| Crystal | System | Theory | Mean bond length from Mn to the ligand's amine N [Å] | Mean bond length from Mn to hydroxide [Å] | Mean bond length from Mn to water [Å] | Number of hydrogen bonds donated to the outer waters | Number of hydrogen bonds accepted from the outer waters |
|---|---|---|---|---|---|---|---|
| [Mn(NH2OH)(OH)(H2O)4]⁺ cation in water | octahedral, sextet, ligand bound by 1 amine N, protonated at O on N; ligand, in any protonation state: hydroxylamine | B3LYP-D4/C-PCM with 12 explicit outer waters | 2.327 | 2.114 | 2.253 | 8 | 6 |